Calculations on VTa2TiO8 (No. 10) with DFT (PBEsol) yield a net magnetization of 0.2 μB per atom. With DFT (PBEsol), we obtain for a (001) thin film of PdCo2 (about 12 Å thick ({110} on the underlying cubic axes), with Fe for the outermost Co) a net magnetization of 1.6 μB per atom. With DFT (PBEsol), we obtain for a (110) film of TiAu (about 7 Å thick) a net magnetization of 0.4 μB per atom. Calculations on SnVS4 (No. 10) with DFT (r2SCAN) yield a net magnetization of 0.2 μB per atom. Calculations on the (100) surface of orthorhombic MnCoSi (Pnma) (8.6 Å film) with DFT-LDA yield a net magnetization of 1.3 μB per atom. Calculations on corundum-type V2O3 (0001) (No. 167) (9.6 Å film) with DFT (PBE) yield a net magnetization of 0.6 μB per atom. With DFT (PBE), we obtain for a (100) thin film of Fe3C (about 8 Å thick, with Co for the outermost Fe) a net magnetization of 1.4 μB per atom. With DFT (PBEsol), we obtain for a (100) thin film of VLi2O2F (about 9 Å thick (on the ordered crystal's own axes), with Mn for the outermost V) a net magnetization of 0.4 μB per atom. With DFT (PBEsol), we obtain for CoRh (11-20) (No. 187) (9.2 Å film) a net magnetization of 1.3 μB per atom. Calculations on Ni2O3 (0001) (No. 167) (8.8 Å film) with DFT-LDA yield a net magnetization of 0.4 μB per atom. With DFT (r2SCAN), we obtain for Fe2CsAs2 (101) (No. 139) (3.6 Å film) a net magnetization of 0.9 μB per atom. With DFT (PBEsol), we obtain for NiAs-type CrSb a net magnetization of 1.3 μB per atom. With DFT (PBE), we obtain for the (11-20) surface of CoPtNi (P3m1) (5.3 Å film) a net magnetization of 1.0 μB per atom. With DFT (PBEsol), we obtain for Pt6FeMn (No. 225) (remark: not the ground state) a net magnetization of 1.1 μB per atom. Calculations on IrCoHfSi2 (No. 67) with DFT (r2SCAN) yield a net magnetization of 0.1 μB per atom. Calculations on the (11-20) surface of MnHgTe2 (R3m) (4.5 Å film) with DFT (PBEsol) (remark: not the ground state) yield a net magnetization of 1.2 μB per atom. With DFT-LDA, we obtain for FeNaO2 (11-20) (No. 166) (8.6 Å film) a net magnetization of 0.4 μB per atom. With DFT-LDA, we obtain for a 2D slab of AlCr3O4Cl4 (No. 38) (1 layer) a net magnetization of 0.8 μB per atom. Calculations on a 2D slab of 1T-CrTe2 (3 layers) with DFT-LDA yield a net magnetization of 0.8 μB per atom. With HSEsol, we obtain for VHfO4 (No. 65) a net magnetization of 0.2 μB per atom. With DFT (PBEsol), we obtain for Al2CoRu (110) (No. 123) (6.2 Å film) a net magnetization of 0.2 μB per atom. With DFT (PBE), we obtain for monoclinic Co3Se4 (001) (16.1 Å film) a net magnetization of 0.1 μB per atom. Calculations on Mn2SSe (No. 156) with DFT (PBEsol) (remark: not the ground state) yield a net magnetization of 2.5 μB per atom. With DFT (PBEsol), we obtain for NiCrTe2 (010) (No. 44) (5.7 Å film) a net magnetization of 0.9 μB per atom. Calculations on the (110) surface of Fe2CoNiB2 (Fmm2) (3.6 Å film) with DFT (PBE) yield a net magnetization of 1.0 μB per atom. Calculations on MnYSi (No. 129) with DFT (r2SCAN) yield a net magnetization of 0.6 μB per atom. Calculations on Co3Ge2 (11-20) (No. 187) (5.9 Å film) with DFT (PBE) yield a net magnetization of 0.6 μB per atom. With DFT (PBE), we obtain for the (010) surface of MnCoP (Pnma) (6.9 Å film) a net magnetization of 1.0 μB per atom. With DFT-LDA, we obtain for TiBrCl (101) (No. 129) (10.8 Å film) a net magnetization of 0.7 μB per atom. Calculations on tetragonal rutile VO2 (100) (9.2 Å film) with DFT-LDA yield a net magnetization of 0.3 μB per atom. Calculations on inverse Heusler RuMn2Si (110) (8.1 Å film) with DFT (PBE) (remark: doubtful) yield a net magnetization of 0.9 μB per atom. With DFT-LDA, we obtain for VTiO4 (010) (No. 65) (9.8 Å film) a net magnetization of 0.2 μB per atom.